We ran r2SCAN on B-for-Ti substitution in amorphous TiSi (mean over sites) (remark: not checked against measurements; a learned potential made the glass; sites were chosen for an easy hop of the host's atom) and found that its activation barrier for a jump into an adjacent vacant Ti site is 1.13 eV.